Simulation summary

We ran r2SCAN+rVV10 on Pb2 Po2 S3 Sb2 in No. 164 and found that its shear modulus (Hill average) is 22.35 GPa, its Young's modulus (Hill average) is 56.91 GPa, its elastic constant C11 is 86.88 GPa, its elastic constant C12 is 26.58 GPa and its elastic constant C13 is 27.58 GPa.
When Be1 Se4 Zn3 in No. 215 (+3% axial strain along [001] at fixed cross-section) is calculated with DFT (LDA), the hole mass (harmonic mean over directions) is 0.280 m_e.
We ran DFT-PBEsol on Al1 Zn2 in No. 71 and found that its calculated band gap is 0.0 eV.
When Ba3 Cu4 O8 Sr1 in No. 8 ((010)-plane biaxial strain: +3%) is calculated with DFT (r2SCAN), the strain normal to the (010) plane is -1.837 %.
We ran mBEEF on Mn4HgO5 in I4/m (spins ferromagnetic) and found that its net moment is 1.9 μB per atom.
We ran GW (G0W0 from r2SCAN) on F6 In1 Li2 Rb1 in No. 148 and found that its calculated smallest direct gap is 9.836 eV.
We ran DFT-PBEsol on MnPbSb2O8 in Cmmm and found that its bulk modulus is 136 GPa.
We ran DFT (r2SCAN) on Ge4 Li3 Ni8 Zn1 in No. 139 and found that its energy of formation is -0.1 eV per atom.
We ran DFT (r2SCAN) on As1 B4 N1 P2 in No. 156 and found that its volume is 11 Å³ per atom.
When NbMo in C2/m is calculated with DFT-PBEsol, the density of states within about 0.2 eV of the Fermi level is 0.630 states/eV per atom, the shear modulus (Hill average) is 83.11 GPa, the Young's modulus (Hill average) is 222.5 GPa, the Poisson's ratio (Hill average) is 0.339, the longitudinal speed of sound in a polycrystal is 5.954 km/s and the transverse speed of sound in a polycrystal is 2.941 km/s.
We ran PET-OMat-S (machine-learned potential) on Al5 Co2 Ni2 Pt1 in No. 160 and found that its lowest optical phonon at the zone centre (negative if imaginary) is 76.91 cm⁻¹.
When Cu1 Ga2 P1 Se2 in No. 119 is calculated with PET-OMAD-S (machine-learned potential), the lowest optical phonon at the zone centre (negative if imaginary) is 66.55 cm⁻¹.